First-principles data

Q: What does GFN1-xTB (tight binding) give for HfSi₄C₅ [I4̄, No. 82] (remark: without LO-TO splitting)?
A: The maximum zone-center phonon frequency (no LO-TO splitting) is 723 cm⁻¹.

Task: estimate the DFT-PBEsol result for D022 NbAl3 [I4/mmm] (remark: without LO-TO splitting).
Answer: maximum zone-center phonon frequency (no LO-TO splitting) 361 cm⁻¹

Q: What does DFT-r2SCAN give for anatase-type SnO₂ (at a pressure of 9 GPa) (remark: doubtful)?
A: The directionally averaged hole effective mass (harmonic mean) is 2.964 m_0.

Task: estimate the DFT-PBE result for Cd₂SSe [P4̄m2, No. 115] (+3% (110) biaxial strain, out-of-plane dimension fixed).
Answer: ⟨d_NN⟩ 2.669 angstrom, distance from sulfur to the closest atom in its first coordination shell 2.634 angstrom and longest S–X distance (X = first-shell neighbor) 2.637 angstrom

Task: estimate the MACE-MPA-0 (machine-learned potential) result for HfZrO₄ [C2/m, No. 12] (-1% biaxial strain parallel to (010)).
Answer: energy relative to the unstrained structure 2.595 meV/atom and mean in-plane stress σ_∥ (positive = tensile) -3.774 GPa

Task: estimate the DFT (LDA) result for MoTeO6 [Pmn21] (remark: doubtful).
Answer: DOS within ~0.4 eV of E_F 0.176 states/eV per atom

Q: What does PBEsol+D3(BJ)-ATM give for SiCO4 [Cmmm]?
A: The V/N is 7.3 Å^3/atom.

Q: What does DFT (LDA) give for YScTa2O8 [P2] (+0.75% uniaxial strain along [100])?
A: The conduction-band effective mass is 2.16 m_0.

Task: estimate the DFT-r2SCAN result for PtPdSi₂ [Pmn2₁, No. 31] (at a pressure of 12 GPa).
Answer: unit-cell parameter a 3.461 angstrom, b-axis lattice constant 5.492 angstrom, lattice parameter c 5.934 angstrom, crystal density 10.53 g/cm³, ⟨d_NN⟩ 2.404 angstrom and distance from palladium to the closest atom in its first coordination shell 2.397 angstrom

Task: estimate the PET-OMat-S (machine-learned potential) result for HfSiC₂ [P4̄m2, No. 115].
Answer: lowest ω_opt(Γ) (< 0 if imaginary) 201.1 cm⁻¹

Task: estimate the DFT (LDA) result for zinc blende HgSe [F4̄3m, No. 216] (-0.75% biaxial strain parallel to (001)).
Answer: energy relative to the unstrained structure 0.370 meV/atom and mean in-plane stress σ_∥ (positive = tensile) -0.293 GPa

Q: What does DFT (LDA) give for Mn₂P₂S₃Se₃ [Cm, No. 8] (-1.5% biaxial strain parallel to (001))?
A: The magnetization M is 0.00 μ_B/atom.

Q: What does DFT-PBEsol give for Pb₂SnHf₃O₉ [P3̄m1, No. 164]?
A: The ΔH_f is -2.50 eV atom⁻¹.

Q: What does DFT-r2SCAN give for Ag₂CuSn [Pm, No. 6] (+1.2% biaxial strain parallel to (001))?
A: The DOS within ~0.2 eV of E_F is 0.271 states/eV per atom and the mean in-plane stress σ_∥ (positive = tensile) is 0.964 GPa.

Q: What does DFT (LDA) give for PdNiSi2 [P21]?
A: The DOS within ~0.2 eV of E_F is 0.309 states/eV per atom.

Q: What does HSE06@PBE give for B₂NP [P6̄m2, No. 187]?
A: The calculated E_gap is 0.76 eV.